First-principles data

When a Ga vacancy with added 3 H near the interface of Al2O3 on As-terminated In0.5Ga0.5As(001) (5.4 Å into the In0.5Ga0.5As from interface 1, the upper As-terminated (001) face of In0.5Ga0.5As against Al2O3) is calculated with HISS (remark: one site in one model; the defect moves or rebonds away from this site; not checked against measurements), the total binding energy with respect to 3 isolated H atoms (positive = stable), with the charge state held at +2 is 7.74 eV, the total binding energy with respect to 3 isolated H atoms (positive = stable), with the charge state held at +1 is 7.28 eV, the total binding energy with respect to 3 isolated H atoms (positive = stable), with the charge state held at 0 is 8.79 eV, the Eb(3 H), free-atom reference, positive if bound, EF at EV(In0.5Ga0.5As) is 7.63 eV and the Eb(3 H), free-atom reference, positive if bound, EF = E_VBM + Eg/2 of In0.5Ga0.5As is 8.17 eV.